First-principles data

| compound | space group | system | theory | remark | result |
|---|---|---|---|---|---|
| otherwise H-covered Si(001)-2×1, strained by +3.0% in its plane | - | reaction Cl* + H* → HCl(g) (recombinative desorption; both atoms leave one Si atom) with both atoms from the first of two neighbouring top atoms that aren't dimerised (SiH-Cl and SiH-H), 2.51 nm² cell | transition-state theory on HSE06-D3(BJ)//r2SCAN+rVV10 | r2SCAN+rVV10 missed its lab check on barriers | log10 of the rate constant of crossing the barrier in s⁻¹ (400 °C) -6.2; log10 of the rate constant of crossing the barrier in s⁻¹ (600 °C) -1.6; log10 of the rate constant of crossing the barrier in s⁻¹ (800 °C) 1.3; log10 of the rate constant of crossing the barrier in s⁻¹ (1000 °C) 3.3 |
| amorphous In-Ga-Zn-O (In:Ga:Zn = 10:1:1) | - | O atom (neighbours Zn at 2.00 Å (which has 4 O), Zn at 2.08 Å (5 O), In at 2.11 Å (4 O), In at 2.15 Å (4 O); 2.41 Å from the defect) at an O vacancy holding one H (charge +1; as H on metal; the missing O was bonded to 4 In; nearest metals In at 2.2 Å, In at 2.2 Å, In at 2.5 Å, In at 3.1 Å and Zn at 3.4 Å) | HSE06 ΔSCF on r2SCAN geometries | not checked against measurements; a learned potential made the glass; without the cell's charged background, about 0.2 eV higher per unit of positive charge | core-level O 1s binding-energy shift (relative to its element's mean in the defect-free film) 0.63 eV |
| amorphous In-Ga-Zn oxide (In:Ga:Zn = 2:3:1) | - | O atom (bonded to 1 In and 3 Ga; 2.76 Å from the defect) at an O vacancy holding one H (charge +1; as H on metal; the missing O was bonded to 1 In and 2 Ga; nearest metals Ga at 1.7 Å, In at 2.0 Å, Ga at 2.8 Å, Ga at 2.9 Å and Ga at 3.3 Å) | r²SCAN | not checked against measurements; a learned potential made the glass; without the cell's charged background, about 0.2 eV higher per unit of positive charge; with the core hole its sign may differ | initial-state O 1s binding-energy shift (relative to its element's mean in the defect-free film) 0.68 eV; initial-state O 1s binding-energy shift (relative to the same atom without the defect) 0.05 eV |
| Cu(111) (clean surface) | - | reaction HfCp(NMe2)3 → Hf(C5H5)(NMe2)2* + NMe2* (HfCp(NMe2)3 = (cyclopentadienyl)tris(dimethylamido)hafnium) at a full inhibitor layer of butanethiol (bound by BuSH → C4H9S* + ½ H2; 6.1 per nm²), 1.48 nm² cell, gas at 10 Pa | transition-state theory on rev-vdW-DF2//r2SCAN+rVV10 | not checked against measurements; a surface atom is drawn up, over an unknown barrier; from a constrained structure, not a true saddle; includes a rearrangement of the surface; the final products' energy is unknown; the inhibitors move aside, over an unknown barrier; with estimated vibrations | log10 of the net rate per site in s⁻¹, ignoring competing reactions (150 °C) -32.8; log10 of the net rate per site in s⁻¹, ignoring competing reactions (250 °C) -27.6; log10 of the net rate per site in s⁻¹, ignoring competing reactions (350 °C) -24.0 |
| bare C54-TiSi2(001) | - | reaction C4H10O3P* → C4H10O2P* + O* at a full inhibitor layer of butylphosphonic acid (bound by BuPO3H2 → PC4H10O3* + H*; 3.8 per nm²), 1.57 nm² cell | transition-state theory on r2SCAN+rVV10 | this method missed its lab check on layers' densities and losses; a higher saddle may lie on the way; faster ways of decomposing weren't searched; the product can fall back, so it assumes a further step that takes 1 s; the products may lie far above their lowest places; the slab has a lower form | log10 of the net rate per site in s⁻¹, ignoring competing reactions (150 °C) -7.2; log10 of the net rate per site in s⁻¹, ignoring competing reactions (250 °C) -3.9; log10 of the net rate per site in s⁻¹, ignoring competing reactions (350 °C) -3.1; log10 of the net rate per site in s⁻¹, ignoring competing reactions (450 °C) -2.7 |
| gas-phase reaction AgCl(PMe3) → AgCl + PMe3 | - | - | PBE0-D3(BJ) | not checked against measurements | bond dissociation enthalpy at 298 K 185.2 kJ/mol; reaction entropy at 298 K and 1 bar 149 J/(mol K) |
| gas-phase bond fission of Nb(O)H3 yielding NbH3 + O | - | - | PBE0-D3(BJ)//ωB97X-D3(BJ) | not checked against measurements; a structure keeps a stray imaginary mode | bond dissociation energy at 0 K 7.71 eV |
| α-cristobalite SiO2(101) with 4.9 Si-H per nm² | - | reaction Si-H* + MoOCl4 → Si-(MoOCl4·H)*, 1.63 nm² cell, gas at 10 Pa | transition-state theory on optB88-vdW//r2SCAN+rVV10 | r2SCAN+rVV10 missed its lab check on sticking probabilities; the product can fall back, so it assumes a further step that takes 1 s; with estimated vibrations | log10 of the net rate per site in s⁻¹, ignoring competing reactions (150 °C) -10.0; log10 of the net rate per site in s⁻¹, ignoring competing reactions (250 °C) -9.1; log10 of the net rate per site in s⁻¹, ignoring competing reactions (350 °C) -9.8; log10 of the net rate per site in s⁻¹, ignoring competing reactions (450 °C) -10.4 |
| CH3C(C)CHC(C)CH2 adsorbed on the Ru (0001) facet | - | - | rev-vdW-DF2 | this method missed its lab check | formation energy (against CH4(g) and H2(g)) 5.34 eV |
| F_O in the TiN(001)/a-HfO2/TiN(001) stack with 5.2 excess O per nm² | - | 9.5 Å from the electrode's outer plane at interface 1, in the amorphous HfO2, at a site bonded to 4 Hf, 8.6×10¹³ per cm² | r²SCAN | one site in one model | charge state at the electrode's Fermi level 1 e; number of Bader electrons that the electrode gains from the defect 0.34; Bader charge of the F atom -0.82 e; length of the F atom's shortest bond, to Hf 2.2 Å |
| ZnTe | F-43m | slip by 1/2[1-10] on (111), in the shuffle set | HSE06 on r2SCAN geometries | not checked against measurements | unstable stacking fault energy (also relaxed sideways) 671 mJ/m² |
| CH2-bridged OSG (SiCOH) with CH2 at 25% of the bridging sites (modeled as Si32C16O48H32) | - | reaction Si-O + HCl → Si-Cl + H-O of one molecule with one Si-O bond, at one 1.63 Å bond picked for a low transition state, with the attacked Si bonded to 3 O and 1 C, and the leaving O to 2 Si at an angle of 130° to the bond, before the molecule comes | r2SCAN+rVV10 | the glass is a bond-switching model | Bader charge of the attacked Si 3.15 e; Bader charge of the leaving O -1.63 e |
| gaseous tris(acetylacetonato)cobalt (Co(acac)3) | - | O atom (bonded to C and Co; one of 6 alike), isolated molecule | r2SCAN on r2SCAN+rVV10 geometries | - | Bader charge of O (ground state) -1.11 e; Bader charge of O (with the core hole, counting its charge) -0.69 e |
| freestanding (100)-oriented monoclinic HfO2 (P21/c) thin film with a thickness of 6 cation layers | - | with 1 H2O taken up on each face per 27 Å² cell | r2SCAN+rVV10 | not checked against measurements | surface stress along the cell's 5.18 Å edge (positive if tensile) 0.90 N/m; surface stress perpendicular to the cell's 5.18 Å edge (positive if tensile) -0.03 N/m; magnitude of the shear surface stress along the cell's 5.18 Å edge 0.04 N/m |
| hydroxylated (-111) surface of monoclinic ZrO2 with 4.5 bridging OH groups per nm² | - | Zr atom (in C9H17N2O3Zr; bonded to 2 N and 3 C, and to 2 O of the surface) of the adsorbed product of the step O-Zr(C5H5)(NMe2)2* + O3 → O-Zr(NMe2)2(C5H5O3)* (earlier: ZrCp(NMe2)3 binds at O-H and loses NMe2 as HNMe2), coverage 0.75 per nm² | r2SCAN ΔSCF on r2SCAN+rVV10 geometries | its lab check passed, but had no case like this; the product may have lower forms; less sure for a transition metal in a compound | core-level Zr 3d5/2 binding-energy shift (relative to the substrate's own line) -0.78 eV; initial-state part of the Zr 3d5/2 shift (relative to the substrate's own line) -0.56 eV; final-state (screening) part of the Zr 3d5/2 shift (relative to the substrate's own line) -0.22 eV |
| amorphous In-Ga-Zn oxide (In:Ga:Zn = 4:1:1) | - | In atom (bonded to 4 O; 3.31 Å from the defect) at an O vacancy holding one H (charge +1; as H on metal; the missing O was bonded to 4 In; nearest metals In at 2.0 Å, In at 2.3 Å, In at 2.6 Å, In at 2.6 Å and In at 3.5 Å) | HSE06 on r2SCAN geometries | such values missed their lab check, which had only other elements; a learned potential made the glass | quadrupole coupling C_Q of ¹¹⁵In -162 MHz |
| Rh(MeCp) adsorbed on Rh(111) | - | - | rev-vdW-DF2 | - | net Bader charge on the adsorbate 0.28 e; work function change on adsorption (one adsorbate per 1.01 nm²) -1.12 eV; highest harmonic wavenumber of the adsorbate 3154 cm-1 |
| bare tetragonal SrTiO3(001), TiO2-ended | - | etch step *OH + *OH → *O + H2O(g) (H2O forming from OH and a neighbouring OH; once the site has reacted with 2 HF), 1.21 nm² cell | r2SCAN+rVV10 | not checked against measurements; the initial surface may have a lower form | reaction energy (to the separated products) 1.33 eV; reaction energy (to the adsorbed products, before desorption) 0.79 eV |
| clean GaAs(001) with the c(4×4)β reconstruction | - | reaction 2 As (top layer) → As2(g) + a dimer vacancy (desorption of a group V dimer) at the two atoms of one dimer (bare As and bare As), the dimer is the middle one of its block, 1.28 nm² cell | r2SCAN+rVV10 | for the first to leave a perfect terrace | zero-point correction to the reaction energy (to the separated products) -0.05 eV |
| 8-formula-unit perovskite BaTiO3 cell containing 2 Y in place of Ti and 1 vacant O site | - | lowest arrangement found, stress-free, space group P1, pseudocubic axes a ≤ b ≤ c, single domain at 0 K and fixed strain | r2SCAN+rVV10 with PBEsol's Born charges and ε∞ | this method missed its lab check | permittivity between fields of ±1 MV/cm (along c) 25.7; polarization induced by 1 MV/cm (along c, in the stiffer sense) 2.14 μC/cm²; energy density stored at 1 MV/cm (along c, in the stiffer sense) 1.06 J/cm³; polarization induced by 1 MV/cm (along c, in the softer sense) 2.24 μC/cm²; energy density stored at 1 MV/cm (along c, in the softer sense) 1.12 J/cm³ |
| hydrolytic cleavage of the Si-Si bond of Si(OH)3-SiH3 in liquid water (cluster model for Si) | - | no further explicit waters, etchant at 1 mol/L, direct path with no adduct | DLPNO-CCSD(T)/CBS//B3LYP-D4 plus ωB97M-V/SMD solvation | this method missed its lab check | Gibbs energy of the reactant complex relative to the separated reactants (25 °C) 8.6 kJ/mol; Gibbs energy of the transition state relative to the separated reactants (Si-O forms, Si-Si breaks and H transfer, 25 °C) 159.5 kJ/mol; Gibbs energy of the product complex relative to the separated reactants (25 °C) -97.0 kJ/mol |
| Kr + Sb system (two neutral atoms in free space) | - | lowest electronic state found, spin-unrestricted | scalar-relativistic CCSD(T) | unlike r2SCAN's | net number of unpaired spins (0.4 Å apart) 1; net number of unpaired spins (0.5 Å apart) 3; net number of unpaired spins (0.6 Å apart) 3; net number of unpaired spins (0.7 Å apart) 1 |
| reduced-density amorphous InGaZnO4 (ρ = 5.24 g cm⁻³) | - | O atom (bonded to 2 In and 2 Zn; 3.58 Å from the defect) at interstitial H (charge +1; as a hydroxyl; nearest metals Ga at 2.5 Å, Zn at 2.5 Å, Zn at 2.9 Å, In at 3.1 Å and In at 3.4 Å) | HSE06 on r2SCAN geometries | such values missed their lab check; a learned potential made the glass | quadrupole coupling C_Q of ¹⁷O 2.16 MHz |
| α-alumina | R-3c | interstitial O, net spin 1 μB at charge +1 and 0 μB at charge 0 | HISS | - | mass-weighted displacement ΔQ between the charge states (+1/0) 3.81 amu^½ Å; largest displacement of an atom between the charge states (+1/0) 0.51 Å |
| adlayer of NH2 on the Si termination of NbSi2(10-12) | - | 1.53 nm² cell | RPBE//rev-vdW-DF2 | not checked against measurements; the surface itself rearranges | mean formation energy per adsorbate (7.8 per nm², against NH3(g) and H2(g)) -0.31 eV; mean formation energy per adsorbate (9.8 per nm², against NH3(g) and H2(g)) -0.14 eV; mean formation energy per adsorbate (11.7 per nm², against NH3(g) and H2(g)) 0.03 eV; mean formation energy per adsorbate (13.7 per nm², against NH3(g) and H2(g)) 0.17 eV |
| indium gallium oxide (amorphous, 1 In per 1 Ga) | - | O atom (neighbours Ga at 1.83 Å (which has 3 O), In at 2.15 Å (5 O), In at 2.20 Å (6 O); 2.89 Å from the defect) at an O vacancy (charge +1; the missing O was bonded to 3 Ga; nearest metals Ga at 1.9 Å, Ga at 2.2 Å, Ga at 2.2 Å, Ga at 3.3 Å and In at 3.3 Å) | LAK on r2SCAN geometries | not checked against measurements; a learned potential made the glass; it may ionize in a larger cell; this form is never the stable one in HSE06 | isotropic ¹⁷O hyperfine coupling -53.4 MHz; principal ¹⁷O hyperfine value (smallest in size) -45.4 MHz; principal ¹⁷O hyperfine value (middle in size) -45.9 MHz; principal ¹⁷O hyperfine value (largest in size) -69.0 MHz |
| Y2ReC2 | Pnma | r2SCAN structure, axes b < a < c | r²SCAN | - | ballistic conductance per area (across the (111) plane) 0.298 ×10¹⁵ S/m² |
| cleavage of the In–O bond by HCl in water for the In(OH)2(H2O)-OIn(OH)2(H2O) cluster model of In2O3 | - | 3 further explicit waters, etchant at 1 mol/L, its parts already together, an alternative to the lowest path found, a path on which the metal first binds the new group | LC-ωPBE-D3(BJ)/SMD//B3LYP-D4 | this method missed its lab check; the metal has fewer neighbors than in many solids, so may react far more easily than its film; the metal may hold too few waters; ωB97M-V's barriers on metals are below measured ones; forms with a further bridge, which can be much lower, were left out | Gibbs energy barrier at 25 °C (largest rise from the reactants or any minimum reached first) 37.7 kJ/mol |
| the reactant complex of the gas-phase oxidative addition IrCl(CO)3 + NH3 → IrH(NH2)Cl(CO)3 | - | singlet | PBE0-D3(BJ)//ωB97X-D3(BJ) | not checked against measurements | enthalpy at 298 K relative to the separated reactants -26.1 kJ/mol |
| amorphous In-Ga-Zn oxide (In:Ga:Zn = 4:2:3) | - | O atom (bonded to 2 In and 2 Zn; 3.84 Å from the defect) at interstitial H (charge -1; as a hydroxyl; nearest metals Zn at 2.3 Å, Ga at 2.5 Å, Zn at 2.6 Å, In at 2.8 Å and Zn at 2.9 Å) | r²SCAN | such values missed their lab check; a learned potential made the glass; it may ionize in a larger cell; metals trap two of the electrons, and in HSE06 such forms are almost never as stable as charge +1; includes a lasting rearrangement of the glass | quadrupole coupling C_Q of ¹⁷O 2.38 MHz; field-gradient asymmetry η 0.33 |
| O interstitial in amorphous In-Ga-Zn-O (In:Ga:Zn = 2:1:2) | - | at a site where it rests at charge 0 as a peroxide ion, with O bonded to Zn at 1.94 Å, Zn at 1.95 Å, and O bonded to Ga at 1.90 Å, Zn at 2.10 Å, Fermi level at the conduction band minimum, against ½O2 | HSE | a learned potential made the glass; not checked against measurements, and a related check on crystals missed; one site in one model | formation energy (charge 0) 0.75 eV; formation energy (charge -2) -0.55 eV |
| gas-phase reaction Al(CH3CH2CH2CH2)(CH3)2 → AlH(CH3)2 + CH3CH2CHCH2 | - | - | rev-vdW-DF2//PBE0-D3(BJ) | the same calculation in ωB97M-V missed its lab check on main-group barriers; the saddle lies below the separated products | activation enthalpy at 298 K (one step) 94.7 kJ/mol |